DFT results

1. SiO<sub>2</sub> film on the Si(110) substrate, Si atom (bonded to 1 H at 1.65 Å and 4 Si at 2.34 to 2.53 Å; bonded to the added H; 4.5 Å into the Si from the interface) at interstitial H (charge -1; 4.5 Å into the Si from the interface) in a stack: r2SCAN ΔSCF on HSE06 geometries (remark: atoms' shifts narrowly missed their lab check; one small model of the interface; the frozen core made Si's shifts 12% too large in test molecules) Si 2p core-level shift relative to the same atom in the defect-free structure -0.51 eV